Computed values

Within SevenNet-0 (machine-learned potential), Ni10Si2Se3S (space group Amm2) (remark: doubtful: it includes the strain energy of another functional's geometry) is found to have a Ni5SiSe2–Ni5SiS2 mixing energy (I4/mmm endmembers as reference) of 3.481 meV atom⁻¹.